Simulation summary

r²SCAN predicts that intermetallic PrZn2Al2 [#139] (remark: without LO-TO splitting) has a top zone-centre optical mode of 274 1/cm.
r²SCAN+rVV10 predicts that AlInP2S8 [#16] (remark: without LO-TO splitting) has a top zone-centre optical mode of 595 1/cm.
r²SCAN predicts that GaSnF4 (gallium tin fluoride) [#12] (remark: has imaginary modes; without LO-TO splitting) has a top zone-centre optical mode of 538 1/cm.
r²SCAN predicts that C3Cs3IO9Pb2 [#12] (remark: without LO-TO splitting) has a top zone-centre optical mode of 1489 1/cm.
r²SCAN gives BiInO4 (bismuth indium oxide) [#13] (remark: without LO-TO splitting) a top zone-centre optical mode of 666 1/cm.
r²SCAN gives BaZrV2O8 (barium zirconium vanadium oxide) [#164] (remark: without LO-TO splitting) a top zone-centre optical mode of 980 1/cm.
r²SCAN predicts that NaAs (sodium arsenide) [#19] (remark: without LO-TO splitting) has a top zone-centre optical mode of 228 1/cm.
r²SCAN+rVV10 gives CdHg2STe2 [#36] (remark: without LO-TO splitting) a top zone-centre optical mode of 273 1/cm.
r²SCAN predicts that BCCa3Cl2N [#62] (remark: without LO-TO splitting) has a top zone-centre optical mode of 1620 1/cm.
r²SCAN+rVV10 gives scandium(III) sulfide [#164] (remark: without LO-TO splitting) a top zone-centre optical mode of 370 1/cm.
r²SCAN gives Al2F2O8P2Sr [#19] (remark: without LO-TO splitting) a top zone-centre optical mode of 1163 1/cm.
r²SCAN gives BaAgCuF6 (barium silver copper fluoride) [#149] (remark: has imaginary modes; without LO-TO splitting) a top zone-centre optical mode of 454 1/cm.
r²SCAN+rVV10 gives CsHg5Cl11 [C2/m] (remark: without LO-TO splitting) a top zone-centre optical mode of 350 1/cm.
r²SCAN gives KCr3S5 (potassium chromium sulfide) [#12] (remark: without LO-TO splitting) a top zone-centre optical mode of 388 1/cm.
r²SCAN+U predicts that Mn3Cr2Ge3O12 [Ia-3d] (remark: without LO-TO splitting) has a top zone-centre optical mode of 845 1/cm.
r²SCAN+U predicts that La2MnVO6 (lanthanum manganese vanadium oxide) [#14] (remark: without LO-TO splitting) has a top zone-centre optical mode of 619 1/cm.
r²SCAN predicts that As3O12RbSn2 [#167] (remark: has imaginary modes; without LO-TO splitting) has a top zone-centre optical mode of 1008 1/cm.
r²SCAN gives intermetallic Pd7Cu [#225] (remark: without LO-TO splitting) a top zone-centre optical mode of 239 1/cm.
r²SCAN gives NdPS [Pnma] (remark: without LO-TO splitting) a top zone-centre optical mode of 434 1/cm.
r²SCAN+U gives MnTi2O5 (manganese titanium oxide) [#15] (remark: without LO-TO splitting) a top zone-centre optical mode of 758 1/cm.
r²SCAN predicts that Ba3GdRe2O9 [P63/mmc] (remark: without LO-TO splitting) has a top zone-centre optical mode of 798 1/cm.
r²SCAN predicts that RbSc3F10 [Pmma] (remark: has imaginary modes; without LO-TO splitting) has a top zone-centre optical mode of 597 1/cm.
r²SCAN+U gives Sr3Mn2RhO9 (strontium manganese rhodium oxide) [#164] (remark: has imaginary modes; without LO-TO splitting) a top zone-centre optical mode of 696 1/cm.
r²SCAN+U gives CaMo(BO3)2 [C2/c] (remark: has imaginary modes; without LO-TO splitting) a top zone-centre optical mode of 1369 1/cm.
r²SCAN gives Heusler Ru2SnTi [#225] (remark: without LO-TO splitting) a top zone-centre optical mode of 231 1/cm.
r²SCAN+U predicts that Cu2Fe2Ge4O13 [#11] (remark: without LO-TO splitting) has a top zone-centre optical mode of 1010 1/cm.
r²SCAN gives Gd3VO7 [C2221] (remark: has imaginary modes; without LO-TO splitting) a top zone-centre optical mode of 786 1/cm.
r²SCAN gives Cs2RbF3 [I4/mmm] (remark: without LO-TO splitting) a top zone-centre optical mode of 201 1/cm.
r²SCAN+rVV10 predicts that BaZnMnTe3 (barium zinc manganese telluride) [#63] (remark: without LO-TO splitting) has a top zone-centre optical mode of 190 1/cm.
r²SCAN predicts that magnesium hexafluorosilicate [#148] (remark: without LO-TO splitting) has a top zone-centre optical mode of 728 1/cm.
r²SCAN predicts that Ca2AlSbO6 [P21/c] (remark: without LO-TO splitting) has a top zone-centre optical mode of 782 1/cm.
r²SCAN predicts that Ba2YCu5S6 (barium yttrium copper sulfide) [#12] (remark: without LO-TO splitting) has a top zone-centre optical mode of 381 1/cm.